Simulation summary

According to r2SCAN meta-GGA, sodalite-type Ca4Al6O12Te (temperature: 300 K) has a four phonon percent of heat carrying phonons scattering of 26. At the r2SCAN meta-GGA level, intermetallic La6PdAu (I4/mmm) shows a quadrupole coupling size (Au) of 61.6 MHz and a highest NQR line (Au) of 30.8 MHz. According to r2SCAN meta-GGA, the thallium calcium mercury fluoride Tl2CaHgF6 (P-1) has a field gradient Vzz (Hg) of 7.10 ×10²¹ V/m², a field gradient's asymmetry (Hg) of 0.79, a quadrupole coupling size (Hg) of 66.4 MHz and a highest NQR line (Hg) of 36.5 MHz. According to r2SCAN meta-GGA, the barium ruthenium iridium oxide BaRuIrO6 (P312) has a field gradient Vzz (Ir) of -23.2 ×10²¹ V/m², a field gradient's asymmetry (Ir) of 0.00, a quadrupole coupling size (Ir) of 459 MHz and a highest NQR line (Ir) of 229 MHz. According to r2SCAN with HSE06 band edges, a substitutional magnesium impurity at the scandium site in LiScO2 (lithium scandate) (I41/amd) (optimal growth conditions for forming the defect) (remark: further charges may be stable) has a formation energy with Fermi level in mid gap of -0.54 eV. According to HSE06 + SOC, holes in Na2SrMg(PO4)2 (C2/c) (remark: The holes are so heavy that they may hop rather than move in bands, which the calculation assumes) has a highest power factor over relaxation time (300 K) of 13 ×10¹⁰ W/(m K² s) and a highest power factor over relaxation time (600 K) of 18 ×10¹⁰ W/(m K² s). At the r2SCAN meta-GGA level, intermetallic Sr2Pt3AuAl4 (P-4m2) shows a field gradient Vzz (Au) of 18.8 ×10²¹ V/m² and a field gradient's asymmetry (Au) of 0.00. At the HSE06 hybrid DFT level, CaVSb2O8 (Cmmm) shows a sizes of the largest moments within atomic spheres (V) of 0.79 μB.